{"compound": "Ba2MgTeO6", "space_group": "Fm-3m", "method": "DFT-LDA", "average electron effective mass [m₀]": 0.36}
{"compound": "Ba2Ac2O4IBr", "space_group": "Amm2", "method": "DFT (r2SCAN)", "average electron effective mass [m₀]": 0.42}
{"compound": "monoclinic TlInPbBr2I2", "space_group": "Cm", "method": "DFT (PBEsol)", "average electron effective mass [m₀]": 0.54}
{"compound": "trigonal Sc2CF2", "space_group": "P-3m1", "method": "rVV10", "average electron effective mass [m₀]": 0.63}
{"compound": "tetragonal AgCuAl2Se4", "space_group": "I-42m", "method": "DFT (r2SCAN)", "average electron effective mass [m₀]": 0.16}
{"compound": "rhombohedral LiSiNO", "space_group": "R3m", "method": "DFT (PBEsol)", "average electron effective mass [m₀]": 0.48}
{"compound": "tetragonal K2ZnGeO4", "space_group": "I-4", "method": "DFT (PBEsol)", "average electron effective mass [m₀]": 0.39}
{"compound": "tetragonal Fr2PI5", "space_group": "I4mm", "method": "BEEF-vdW", "average electron effective mass [m₀]": 0.69}